At the HSE06 at r2SCAN's lattice level, Mg_Si in β-Si3N4 (charge 0, Cs symmetry, local vibrational mode: the 2nd highest of 6, mostly of atoms other than the defect's Mg) (remark: may lie within the host's longitudinal optical band) shows a harmonic vibrational wavenumber of 1186 cm^-1.
According to rev-vdW-DF2, the band of the bend of CH bonded to two C and Hf (the 5th highest in wavenumber of 5 such; 3 modes per cell) at the reacting site before the step O-H* + O-Hf(C5H5)(NMe2)2* → (O)2Hf(C5H5)(NMe2)* + HNMe2 (earlier: HfCp(NMe2)3 binds at O-H and loses NMe2 as HNMe2) on amorphous SiO2 with 4.1 OH per nm² (1.5 nm² cell) (remark: such values missed their lab check in r2SCAN+rVV10; one small patch, and a learned potential made the glass) has an intensity-weighted average harmonic wavenumber of 796 cm^-1.
According to rev-vdW-DF2, the band of the antisymmetric Hf-O stretch of O bonded to two Hf (mixed with the skeletal bend at Hf bonded to seven O; one mode per cell) at the reacting site after the step O-H* + Hf(OMe)4 → O-Hf(OMe)3* + MeOH on hydroxylated monoclinic HfO2(-111) with terminal and bridging OH densities of 2.3 and 2.3 nm⁻² respectively (1.3 nm² supercell) (remark: such values missed their lab check in r2SCAN+rVV10; the product may have lower forms) has an ω_harm of 682 cm^-1.
According to r2SCAN+rVV10, the band of the antisymmetric P-H stretch of PH2 bonded to Si (one mode per cell) at the reacting site after the step PH3(g) → PH2* + H* (at an adatom and the nearest rest atom (bare Si and bare Si)) on clean Si(111)-2×2 with adatoms (1.5 nm² cell) (remark: the product may have lower forms) has an ω_harm of 2360 cm^-1, an anharmonic frequency (Morse estimate) of 2268 cm^-1 and a harmonic wavenumber after deuteration (H → D) of 1697 cm^-1.
At the HSE06 at r2SCAN's lattice level, Ti_Si-O_i in 4H-SiC (4H polytype, charge 0, Cs symmetry, local vibrational mode: the highest of 2, an asymmetric C-O-Si stretch) (remark: the structure may be metastable in r2SCAN) shows a harmonic vibrational wavenumber of 1269 cm^-1.
According to GGA-PBEsol, the band of the O-H stretch of weakly hydrogen-bonded OH bonded to two Al (mixed with the O-H stretch of hydrogen-bonded OH bonded to two Al; one mode per cell) at the reacting site after the step O-H* + SiMe3Cl → O-SiMe3* + HCl on hydroxylated α-Al2O3(0001) with a bridging OH density of 15.3 nm⁻² (1.4 nm² supercell) (remark: such values missed their lab check in r2SCAN+rVV10; the product may have lower forms) has an ω_harm of 3703 cm^-1.